Computed values

Q: What does MS0 give for the (10-10) surface plane of Al4CuNi (space group P-3m1, #164) (film thickness 9.8 Å)?
A: The density of states within about 0.2 eV of the Fermi level is 0.395 states/eV per atom.